Calculated properties

* (112̄0) Al₃Cu₃Pt₄ surface (P3m1, No. 156), 8.3-Å-thick slab: WC D(E) averaged from about 0.2 eV below to about 0.2 eV above EF 0.357 states/eV per atom
* RhSrKH₆ (F4̄3m, No. 216): GGA-PBEsol electron effective mass 0.59 m₀